First-principles data

formula & symmetry & system & method & remark & energy relative to the P4/nmm order [meV/atom] \\
\hline
tetragonal PdAu & I4/mmm & - & SCAN & doubtful: it includes the strain energy of another functional's geometry & -23.08 \\
orthorhombic AuGaTe2 & Cmmm & P4/mmm order with 67% unlike pairs & DFT-PBE & doubtful & -3.150 \\